β-Si3N4(0001) with 6.0 NH2 and 6.0 NH per nm², etch step (*N)2HfF2 + HF(g) → (*N)HfF3 + *NH (HF breaking the Hf-N back bond; once the site has reacted with 1 HF; Hf in place of the reacting Si atom; the site also has a dative bond to *NH; the site also has a dative bond to *NH2), 1.50 nm² cell by r²SCAN+rVV10 => ZPE correction to the reactant adsorption energy 0.04 eV
hydroxylated α-cristobalite SiO2(101) (4.9 OH/nm², single silanols), etch step (*O)3SiCl + H2O(g) → (*O)2SiCl(OH) + *OH (H2O breaking the Si-O back bond), 1.63 nm² cell by r²SCAN+rVV10 => ZPE correction to the reactant adsorption energy 0.11 eV
anatase TiO2(101), bare, reaction SiH2Cl2 → SiH2Cl* + Cl* (dissociative adsorption), 1.16 nm² cell by r²SCAN+rVV10 => zero-point energy correction to the adsorption energy before reaction 0.02 eV